Calculated properties

Q: What does r2SCAN+rVV10 give for a nanosheet of AcOSbSe₂ (space group P4/nmm, no. 129) (1 monolayer)?
A: The energy of cleavage is 0.51 J/m².

Task: estimate the DFT-r2SCAN result for neutral antisite sulfur on the copper sublattice (S_Cu) in Cu₃PS₄ (copper thiophosphate) (space group P-43m, no. 215) (cell size N_atoms = 32).
Answer: density of states N(E) averaged over approximately E_F ± 0.4 eV 0.289 states/eV per atom

Q: What does DFT-r2SCAN give for a sheet of Y2GeCl2?
A: The IP is 4.43 eV.

Task: estimate the DFT-r2SCAN result for a substitutional silicon impurity at the boron site (Si_B) in BF₅Li₂ (space group Fddd, no. 70) (substituted fraction x = 1/4).
Answer: lattice constant a 7.441 Å, length of lattice vector b 7.448 Å, lattice constant c 11.67 Å, average distance from the dopant site to its 4 nearest neighbors 1.666 Å and relative change in volume per atom 3.361 %

Q: What does DFT-r2SCAN give for the (010) surface of Ge3Si (space group Pmm2) (6.5 Å film, hydrogen-capped)?
A: The theoretical direct gap E_g,dir is 1.172 eV.

Task: estimate the HSE06+D3 result for a nanosheet of Bi₂I₂STe (space group Pm, no. 6) (3L).
Answer: mean NN distance 2.921 Å, distance between the outermost atomic planes 17.83 Å and mean layer spacing 6.998 Å

Task: estimate the DFT-PBEsol result for N₃Sc₄Zn (space group P6₃/mmc, no. 194).
Answer: elastic constant C33 246.4 GPa, elastic constant C44 33.95 GPa and polycrystalline Poisson's ratio ν (Hill average) 0.291

Task: estimate the HSE12s result for a neutral selenium monovacancy (V_Se) (site 1 of 3) in Se₈Ti₅ (space group C2/m, no. 12) (cell size N_atoms = 26).
Answer: density of states N(E) averaged over approximately E_F ± 0.4 eV 0.339 states/eV per atom